## CuPt6Sb [P4/mmm, No. 123], Co replacing Pt (next to 4 Cu and 8 Pt), 1 in 24
HSE06 results
remark: doubtful
net spin moment of the cell: 3.784 μB